Calculated properties

the reaction Al(EtCp)(CH3)* → Al(EtCp)* + CH3* on Al/Co-terminated CoAl(110) by harmonic transition-state theory on r2SCAN+rVV10//rev-vdW-DF2 (remark: the same calculation in rev-vdW-DF2 missed its lab check on barriers; an adsorbate's ring lies on the surface, and has nearly left its metal; a much lower path may exist; the slab's lower magnetic state isn't used) => log10(k1/s⁻¹), forward step, T = 200 °C -4.5, log10(k1/s⁻¹), forward step, T = 300 °C -1.7, log10(k1/s⁻¹), forward step, T = 400 °C 0.2
the reaction Si2H6* → 2 SiH3* on Ru/Si-terminated CsCl-type RuSi(110) precovered with 6.2 CO per nm², 0.97 nm² cell by harmonic transition-state theory on r2SCAN+rVV10//rev-vdW-DF2 (remark: the same calculation in rev-vdW-DF2 missed its lab check on clean surfaces' barriers; an adsorbate has partly split; an adsorbed state may be short-lived; it may split as it lands) => log10(k1/s⁻¹), forward step, T = 200 °C 5.0, log10(k1/s⁻¹), forward step, T = 300 °C 6.4, log10(k1/s⁻¹), forward step, T = 400 °C 7.3
the reaction CH3OH* → CH3O* + H* on Rh(111) precovered with 11.9 F per nm², 1.01 nm² cell by harmonic transition-state theory on rev-vdW-DF2 (remark: this method missed its lab check on clean surfaces' barriers) => log10(k1/s⁻¹), forward step, T = 200 °C -6.7, log10(k1/s⁻¹), forward step, T = 300 °C -3.1, log10(k1/s⁻¹), forward step, T = 400 °C -0.6, base-10 logarithm of the per-site reverse rate constant in s⁻¹ at 300 °C and unit coverages 8.4, log10 of the reactive sticking coefficient at 300 °C, neglecting site blocking by the layer -8.2
the reaction CH3OH* → CH3O* + H* on Ir(111) precovered with 1.9 (MeCp) per nm², 1.61 nm² cell by harmonic transition-state theory on r2SCAN+rVV10//rev-vdW-DF2 (remark: the same calculation in rev-vdW-DF2 missed its lab check on clean surfaces' barriers) => log10(k1/s⁻¹), forward step, T = 200 °C 6.9, log10(k1/s⁻¹), forward step, T = 300 °C 7.6, log10(k1/s⁻¹), forward step, T = 400 °C 8.2, base-10 logarithm of the per-site reverse rate constant in s⁻¹ at 300 °C and unit coverages 7.7
reaction Ta(NH2)Cp(CO)3* → TaCp(CO)3* + NH2* on N-terminated ε-TaN(10-11) by harmonic transition-state theory on RPBE//rev-vdW-DF2 => log10(k1/s⁻¹), forward step, T = 200 °C 12.9, log10(k1/s⁻¹), forward step, T = 300 °C 12.9, log10(k1/s⁻¹), forward step, T = 400 °C 12.9, base-10 logarithm of the per-site reverse rate constant in s⁻¹ at 300 °C and unit coverages -3.9
reaction Ru(CH2CHCH2)2(cod)* → Ru(CH2CHCH2)(cod)* + CH2CHCH2* on Ru(0001) precovered with 1.9 CH2CHCH2 per nm², 1.59 nm² cell, cod: 1,5-cyclooctadiene by harmonic transition-state theory on rev-vdW-DF2 (remark: this method missed its lab check on clean surfaces' barriers; the path may rise further; a lower path may have been missed; only an estimate, as no saddle converged; may be too fast, as any rise to the separated fragments isn't counted) => log10(k1/s⁻¹), forward step, T = 200 °C 9.6, log10(k1/s⁻¹), forward step, T = 300 °C 10.2, log10(k1/s⁻¹), forward step, T = 400 °C 10.6
dissociation of adsorbed CH3CH(CH3)OH into adsorbed CH3C(CH3)OH and H on C6H6-precovered Mo(110) (1.7 C6H6 per nm²), supercell area of 1.75 nm² by harmonic transition-state theory on RPBE//rev-vdW-DF2 (remark: may be too fast, as any rise to the separated fragments isn't counted; the reactant is unbound in this method, so this means little) => log10(k1/s⁻¹), forward step, T = 200 °C 2.6, log10(k1/s⁻¹), forward step, T = 300 °C 4.3, log10(k1/s⁻¹), forward step, T = 400 °C 5.6
decomposition SiF2N(CH3)2* → N(CH3)2* + SiF2* on MoSi2(110) (tetragonal, Mo/Si-terminated) by harmonic transition-state theory on rev-vdW-DF2 (remark: this method missed its lab check on barriers) => log10(k1/s⁻¹), forward step, T = 200 °C 3.5, log10(k1/s⁻¹), forward step, T = 300 °C 5.2, log10(k1/s⁻¹), forward step, T = 400 °C 6.4, base-10 logarithm of the per-site reverse rate constant in s⁻¹ at 300 °C and unit coverages 8.1
step RuCl4(ad) + Al(ad) → RuCl3(ad) + AlCl(ad) on the Al/Ru termination of RuAl(110) by harmonic transition-state theory on optB88-vdW//rev-vdW-DF2 (remark: the same calculation in rev-vdW-DF2 missed its lab check on barriers) => log10 k_fwd (s⁻¹ per site, unit coverages) at 200 °C 6.7, log10 k_fwd (s⁻¹ per site, unit coverages) at 300 °C 7.9, log10 k_fwd (s⁻¹ per site, unit coverages) at 400 °C 8.8, base-10 logarithm of the per-site reverse rate constant in s⁻¹ at 300 °C and unit coverages 6.6
reaction H2* → 2 H* on Al-terminated θ-CuAl2(001) precovered with 21.9 H per nm², supercell area of 1.46 nm² by harmonic transition-state theory on rev-vdW-DF2 (remark: this method missed its lab check on clean surfaces' barriers; a stray imaginary mode, so a lower structure may lie near; the surface itself rearranges; the layer rearranges into a higher form than its reference, and a lower one may exist) => log10(k1/s⁻¹), forward step, T = 200 °C -5.0, log10(k1/s⁻¹), forward step, T = 300 °C -2.6, log10(k1/s⁻¹), forward step, T = 400 °C -0.9
the reaction CH3* → CH2* + H* on Si-terminated C54-TiSi2(111) precovered with 10.3 CH3 per nm², 1.36 nm² cell by harmonic transition-state theory on rev-vdW-DF2 (remark: this method missed its lab check on clean surfaces' barriers; the surface itself rearranges; the layer rearranges into a lower form than its reference; the layer has a lower arrangement that the search missed; counts from the reactant's rearranged layer; may include a further rebuilding of the surface) => log10(k1/s⁻¹), forward step, T = 200 °C 4.5, log10(k1/s⁻¹), forward step, T = 300 °C 6.0, log10(k1/s⁻¹), forward step, T = 400 °C 7.1
surface step Al(C2H5)3Cl* + NiCl* → Al(C2H5)2Cl* + Ni(C2H5)Cl* on the aluminum-terminated (10-11) face of Ni2Al3 by harmonic transition-state theory on RPBE//rev-vdW-DF2 => log10 k_fwd (s⁻¹ per site, unit coverages) at 200 °C -2.5, log10 k_fwd (s⁻¹ per site, unit coverages) at 300 °C 0.1, log10 k_fwd (s⁻¹ per site, unit coverages) at 400 °C 1.8, base-10 logarithm of the per-site reverse rate constant in s⁻¹ at 300 °C and unit coverages -3.5
reaction Ni(CH2CHCH2)(Cp)* → Ni(CH2CHCH2)* + (Cp)* on Al/Ni-terminated NiAl(110) precovered with 3.0 (Cp) per nm², supercell area of 1.64 nm² by harmonic transition-state theory on r2SCAN+rVV10//rev-vdW-DF2 (remark: the same calculation in rev-vdW-DF2 missed its lab check on clean surfaces' barriers; the barrier may be too high, as the path starts above the reactants' lowest state; DFT didn't follow the whole path; may be too fast, as any rise to the separated fragments isn't counted) => log10(k1/s⁻¹), forward step, T = 200 °C -9.6, log10(k1/s⁻¹), forward step, T = 300 °C -5.8, log10(k1/s⁻¹), forward step, T = 400 °C -3.1, log10 of the reactive sticking coefficient at 300 °C, neglecting site blocking by the layer -18.2
elementary step TaCl5* → TaCl4* + Cl* on the Cl-precovered (7.9 per nm²) Si-terminated TaSi2(10-12) surface, supercell area of 1.53 nm² by harmonic transition-state theory on RPBE//rev-vdW-DF2 (remark: the surface itself rearranges; the layer rearranges into a lower form than its reference; the layer has a lower arrangement that the search missed; the saddle has no imaginary mode on a rigid slab; counts from the reactant's rearranged layer; the top may be too high, as its layer is in a higher form than the reactant's; may include a further rebuilding of the surface; may be too fast, as any rise to the separated fragments isn't counted; the reactant is unbound in this method, so this means little) => log10(k1/s⁻¹), forward step, T = 200 °C -24.1, log10(k1/s⁻¹), forward step, T = 300 °C -17.9, log10(k1/s⁻¹), forward step, T = 400 °C -13.4
SiH3Cl* → SiH3* + Cl* step on Co/Si-terminated CoSi(100) carrying 1.3 preadsorbed N,N'-diisopropylacetamidinate (iPr-amd) ligands per nm², 1.56 nm² cell, iPr-amd: N,N'-diisopropylacetamidinate by harmonic transition-state theory on RPBE//rev-vdW-DF2 (remark: it may split as it lands; the barrier may be too high, as the path starts above the reactants' lowest state) => log10(k1/s⁻¹), forward step, T = 200 °C 5.5, log10(k1/s⁻¹), forward step, T = 300 °C 6.8, log10(k1/s⁻¹), forward step, T = 400 °C 7.7
the reaction Nb(CH3)3Cl2* → Nb(CH2)(CH3)2Cl2* + H* on Si-terminated NbSi2(10-12) precovered with 5.2 I per nm², 1.53 nm² cell by harmonic transition-state theory on r2SCAN+rVV10//rev-vdW-DF2 (remark: the same calculation in rev-vdW-DF2 missed its lab check on clean surfaces' barriers; may be too fast, as any rise to the separated fragments isn't counted) => log10(k1/s⁻¹), forward step, T = 200 °C -1.0, log10(k1/s⁻¹), forward step, T = 300 °C 1.1, log10(k1/s⁻¹), forward step, T = 400 °C 2.6, log10 of the reactive sticking coefficient at 300 °C, neglecting site blocking by the layer -10.0
reaction Sc(N(CH3)2)2* + H* → Sc(N(CH3)2)* + HN(CH3)2* on Sc/Si-terminated ScSi(010) (axes c < a < b) by harmonic transition-state theory on rev-vdW-DF2 (remark: this method missed its lab check on barriers; the saddle is only one stage's, and another may be higher; a lower minimum lies just before the saddle; DFT didn't follow the whole path) => log10 k_fwd (s⁻¹ per site, unit coverages) at 200 °C -2.9, log10 k_fwd (s⁻¹ per site, unit coverages) at 300 °C 0.2, log10 k_fwd (s⁻¹ per site, unit coverages) at 400 °C 2.4
Rh(CH2CHCH2)(CO)2* + H* → Rh(CO)2* + CH3CHCH2* on Al/Rh-terminated RhAl(110) with 7.9 H/nm² precoverage, supercell area of 1.01 nm² by harmonic transition-state theory on optB88-vdW//rev-vdW-DF2 (remark: the same calculation in rev-vdW-DF2 missed its lab check on clean surfaces' barriers; the barrier may be too low, as DFT didn't follow the whole path; DFT didn't follow the whole path; may be too fast, as any rise to the separated fragments isn't counted) => log10 k_fwd (s⁻¹ per site, unit coverages) at 200 °C 4.8, log10 k_fwd (s⁻¹ per site, unit coverages) at 300 °C 6.2, log10 k_fwd (s⁻¹ per site, unit coverages) at 400 °C 7.2
Si2Cl6* → 2 SiCl3* on Si-terminated NiSi2(111) with 15.6 nm⁻² of preadsorbed Si, supercell area of 1.15 nm² by harmonic transition-state theory on RPBE//rev-vdW-DF2 (remark: a lower path, on which other bonds change too, may exist; only an estimate, as no saddle converged; may be too fast, as any rise to the separated fragments isn't counted; further bonds break past the saddle; the reactant is unbound in this method, so this means little) => log10(k1/s⁻¹), forward step, T = 200 °C -16.1, log10(k1/s⁻¹), forward step, T = 300 °C -10.7, log10(k1/s⁻¹), forward step, T = 400 °C -6.9
Al(CH3CH(CH2)CH3)3(ads) → Al(CH3CH(CH2)CH3)2(ads) + CH3CH(CH2)CH3(ads) on Al3Sc(111) (Al/Sc termination) precovered with 3.4 N(CH3)2 per nm², supercell area of 2.03 nm² by harmonic transition-state theory on RPBE//rev-vdW-DF2 (remark: the layer rearranges into a higher form than its reference, and a lower one may exist; the barrier may be far too high, as the top wasn't joined to the reactant; getting through the layer probably has a higher barrier; no saddle, as the path falls straight to the products; may be too fast, as any rise to the separated fragments isn't counted; the reactant is unbound in this method, so this means little) => log10(k1/s⁻¹), forward step, T = 200 °C -21.7, log10(k1/s⁻¹), forward step, T = 300 °C -16.2, log10(k1/s⁻¹), forward step, T = 400 °C -12.3
Pt(CH2CHCH2)(CH2CHCH)(ads) → Pt(CH2CHCH2)(ads) + CH2CHCH(ads) on Pt(111) by harmonic transition-state theory on RPBE//rev-vdW-DF2 => log10(k1/s⁻¹), forward step, T = 200 °C 9.0, log10(k1/s⁻¹), forward step, T = 300 °C 9.6, log10(k1/s⁻¹), forward step, T = 400 °C 10.1, base-10 logarithm of the per-site reverse rate constant in s⁻¹ at 300 °C and unit coverages 8.5
reaction HfHCpCl* → HfCpCl* + H* on Hf/N-terminated HfN(100) by harmonic transition-state theory on rev-vdW-DF2 (remark: this method missed its lab check on barriers) => log10(k1/s⁻¹), forward step, T = 200 °C 2.9, log10(k1/s⁻¹), forward step, T = 300 °C 4.7, log10(k1/s⁻¹), forward step, T = 400 °C 6.0, base-10 logarithm of the per-site reverse rate constant in s⁻¹ at 300 °C and unit coverages 9.7
the reaction Ta(CH3)3Cl2* → Ta(CH3)3Cl* + Cl* on Al-terminated Al3Ta(110) precovered with 5.0 C2H5 per nm², 1.4 nm² cell by harmonic transition-state theory on RPBE//rev-vdW-DF2 (remark: the barrier may be too high, as the path starts above the reactants' lowest state; the layer rearranges into a higher form than its reference, and a lower one may exist; may be too fast, as any rise to the separated fragments isn't counted; the reactant is unbound in this method, so this means little) => log10(k1/s⁻¹), forward step, T = 200 °C -4.4, log10(k1/s⁻¹), forward step, T = 300 °C -1.3, log10(k1/s⁻¹), forward step, T = 400 °C 0.9
SiCl3F* → SiCl2F* + Cl* on Si-terminated ZrSi2(021) (c < a < b) by harmonic transition-state theory on r2SCAN+rVV10//rev-vdW-DF2 (remark: the same calculation in rev-vdW-DF2 missed its lab check on barriers; DFT didn't follow the whole path) => log10(k1/s⁻¹), forward step, T = 200 °C 9.2, log10(k1/s⁻¹), forward step, T = 300 °C 9.7, log10(k1/s⁻¹), forward step, T = 400 °C 10.1, base-10 logarithm of the per-site reverse rate constant in s⁻¹ at 300 °C and unit coverages -4.6, log₁₀ of the surface reaction probability per collision from the gas phase at 300 °C -3.6